- bare Ru(0001), reaction HfCp(OMe)3 → C8H13HfO3* + H* (by C-H scission; HfCp(OMe)3 = (cyclopentadienyl)trimethoxohafnium) at a full inhibitor layer of bis(dimethylamino)dimethylsilane (bound by SiMe2(NMe2)2 → SiC6H17N2* + ½ H2; 1.9 per nm²), less one molecule per cell,, 1.57 nm² cell: r2SCAN+rVV10 (remark: not checked against measurements) apparent activation energy relative to the separated reactants -1.12 eV, activation energy Ea referenced to the adsorbed state 0.56 eV, change in transition-state energy on inhibition, inhibited minus uninhibited, most favourable site on each surface 1.36 eV, energy of the adsorbed products relative to the separated reactants -1.82 eV
- InGaZnO4 (amorphous, low density, 5.53 g/cm³), O atom (bonded to 2 In and 1 Ga at 1.80 to 2.27 Å), undefected host, quenched structure no. 4: HSE06 on r2SCAN geometries (remark: such values missed their lab check; a learned potential made the glass) ¹⁷O quadrupole coupling C_Q (eQV_zz/h) 5.34 MHz
- the gas-phase protolysis Rh(CH2CHCH2)3 + CH3OH → Rh(CH2CHCH2)2(CH3O) + CH3CHCH2: transition-state theory with Eckart tunneling on ωB97M-V//ωB97X-D3(BJ) (remark: this method missed its lab check on rates) log10(k∞/cm³ molecule⁻¹ s⁻¹) at 100 °C -23.1, log10(k∞/cm³ molecule⁻¹ s⁻¹) at 200 °C -21.4, log10(k∞/cm³ molecule⁻¹ s⁻¹) at 300 °C -20.2, log10(k∞/cm³ molecule⁻¹ s⁻¹) at 400 °C -19.4
- reaction SnFI3(g) + e⁻ → SnFI2⁻(g) + I(g): CCSD(T)//ωB97X-D3(BJ) (remark: not checked against measurements) Eth (thermochemical, 0 K) -1.64 eV
- the reaction ring-C6* → chain-C6* on Si-terminated NiSi2(111), chain-C6: a chain of bare carbon atoms, ring-C6: a ring of bare carbon atoms: r2SCAN+rVV10//rev-vdW-DF2 (remark: not checked against measurements; the surface itself rearranges) reaction energy at infinite separation of the adsorbed species -1.69 eV
- Ce-alloyed polar Pca2₁ Hf0.5Zr0.5O2 with Ce on 6.25% of cation sites, (111)-oriented film at +2% epitaxial strain, biaxial, one Hf15Zr15Ce2O64 special quasirandom structure, uniform switching through the t-phase: HSE06 on r2SCAN+rVV10 geometries (remark: not checked against measurements; the tetragonal structure is distorted) polarisation switching barrier 33.8 meV per formula unit
- polar o-HfO2 (110) (bulk Pmn2_1, free-standing slab, 5 cation layers), planes indexed using lattice constants 3.4, 5.1, 3.8 Å, after adsorption of 1 HF on each face of the 47 Å² cell: r2SCAN+rVV10 (remark: not checked against measurements) vertical distance from cation layer 1 to cation layer 2, counted from the surface and averaged over the upper and lower faces 2.817 Å, vertical distance from cation layer 2 to cation layer 3, counted from the surface and averaged over the upper and lower faces 2.847 Å
- amorphous In-Ga-Zn-O (In:Ga:Zn = 2:1:3), O atom (bonded to 1 In, 1 Ga and 1 Zn; 3.36 Å from the defect) at an O vacancy holding two H (charge +2; as one H on metal and a hydroxyl; the missing O was bonded to 1 In and 2 Zn; nearest metals Zn at 1.9 Å, In at 2.2 Å, Zn at 2.4 Å, In at 3.1 Å and Zn at 3.6 Å): HSE06 on r2SCAN geometries (remark: such values missed their lab check; a learned potential made the glass) ¹⁷O quadrupole coupling C_Q (eQV_zz/h) 4.86 MHz
- GaN (P63mc), wurtzite structure, in compression along [2-1-10], other stresses relaxed: DFT (PBEsol) true stress in compression at 0.8% strain 2.32 GPa, true stress in compression at 2% strain 5.94 GPa, true stress in compression at 4% strain 12.3 GPa, true stress in compression at 6% strain 19.2 GPa, true stress in compression at 8% strain 26.7 GPa, true stress in compression at 10% strain 34.8 GPa
- Ga vacancy plus added H near the amorphous HfO2/amorphous InGa3Zn2O8 interface, distance from interface 1 into the amorphous InGa3Zn2O8: 3.0 Å: HSE06 hybrid DFT (remark: one site in one model; includes a wider rearrangement of the stack; the passivant doesn't stay bonded at the defect; its depth differs with its charge; not checked against measurements) H binding energy relative to interstitial H 4.9 Å into a-InGa3Zn2O8, positive if bound, EF at midgap of a-InGa3Zn2O8 0.09 eV
- the gas-phase dissociative electron attachment e⁻ + SnF2(NH2)2 → SnF(NH2)2⁻ + F: PBE0-D3(BJ)//ωB97X-D3(BJ) (remark: not checked against measurements) Eth (thermochemical, 0 K) 2.26 eV
- calcium-doped Hf0.5Zr0.5O2 in the polar Pca2_1 phase, Ca on 3.12% of cation sites with compensating V_O on 1.56% of O sites, fully relaxed Zr16Hf15CaO63 supercell, one special quasi-random structure: r2SCAN meta-GGA (remark: not checked against measurements) calculated energy gap (counting any defect levels) 4.0 eV
- amorphous In-Ga-Zn-O (In:Ga:Zn = 2:1:1), O atom (bonded to 1 In, 1 Ga and 1 Zn at 1.84 to 2.12 Å) (the lower in coupling of 2 such), undefected host, quenched structure no. 5: HSE06 on r2SCAN geometries (remark: such values missed their lab check; a learned potential made the glass) ¹⁷O quadrupole coupling C_Q (eQV_zz/h) 5.08 MHz
- hydroxylated α-cristobalite SiO2(101) (single silanols, 4.9 OH/nm²), F atom (bonded to P; one of 5 alike) of intact adsorbed PF5, areal coverage of 0.61 per square nanometer: PBEsol ΔSCF on r2SCAN+rVV10 geometries (remark: its lab check passed, but had no case like this; at best metastable, as a reacted form is lower) F 1s binding energy (referenced to the vacuum level of the adsorbate-free surface, calibrated to one measured line) 692.98 eV
- amorphous In-Ga-Zn oxide (In:Ga:Zn = 2:1:2), O atom (bonded to 1 In, 1 Ga and 1 Zn; 2.50 Å from the defect) at interstitial H (charge +1; as a hydroxyl; nearest metals Ga at 2.4 Å, In at 2.4 Å, In at 2.7 Å, Zn at 2.8 Å and Zn at 3.0 Å): r2SCAN meta-GGA (remark: such values missed their lab check; a learned potential made the glass; the sign means little, as η is near 1) ¹⁷O quadrupole coupling C_Q (eQV_zz/h) -4.68 MHz, quadrupolar asymmetry 0.92
- HfO2 in the centrosymmetric orthorhombic Pbcn structure with yttrium and scandium substituting for 6.25% and 6.25% of the cations, respectively, and charge-balancing vacancies at 3.12% of the oxygen positions, fully relaxed Hf28Y2Sc2O62 supercell, one special quasi-random structure: r2SCAN+rVV10 mean Bader net atomic charge on yttrium 2.26 e, mean Bader net atomic charge on hafnium 2.73 e, mean Bader net atomic charge on scandium 2.11 e, mean Bader net atomic charge on oxygen -1.37 e